Calculated properties

MnS₂ (manganese disulfide) (Pm); r²SCAN+rVV10; density of states within about 0.4 eV of the Fermi level: 0.163 states/eV per atom; largest spin moment on one atom: 2.964 μB [measured: MnS2 (Pa-3): ordered moment 5 μB (for Mn, 4.2 K)]